DFT results

Task: estimate the HSE06-D3(BJ)//r²SCAN+rVV10 result for a neutral Te atom on Si's site in adsorbate-free Si(001)-(2×1) (2.36 nm² cell) (remark: r2SCAN+rVV10 missed its lab check; a structure isn't fully relaxed; includes a rearrangement of the surface; its electronic state is in doubt; may include the trapping of the dopant's carrier).
Answer: E_seg, 9th → 1st (outermost) layer (negative if favorable) -3.53 eV, E_seg(9→3), site below a dimer row, negative = favourable -1.01 eV and E_seg(9→4), site below a dimer row, negative = favourable -1.34 eV

Q: What does rev-vdW-DF2//r²SCAN+rVV10 give for a neutral Sb atom on Si's site in Br-terminated Si(001)-(2×1) (2.36 nm² cell) (remark: r2SCAN+rVV10 missed its lab check)?
A: The E_seg, 9th → 1st (outermost) layer (negative if favorable) is -0.09 eV, the segregation energy from the ninth to the second atomic layer, negative if favourable is -0.07 eV, the layer-9-to-layer-3 segregation energy, inter-row position, negative values favour segregation is -0.04 eV, the E_seg(9→3), site below a dimer row, negative = favourable is 0.04 eV, the segregation energy from the ninth to the fourth atomic layer (between the dimer rows), negative if favourable is -0.09 eV and the E_seg(9→4), site below a dimer row, negative = favourable is 0.09 eV.